Computed values

* GeCr₂SiSe₆ (R3, No. 146): rVV10 lowest optical phonon at the zone centre (negative if imaginary) 97.79 cm⁻¹
* IrNi3Si4 (Pm): GFN1-xTB (tight binding) (remark: doubtful: it relaxed to a cell whose proportions differ from the given one's by over 8%) lowest optical phonon at the zone centre (negative if imaginary) 79.25 cm⁻¹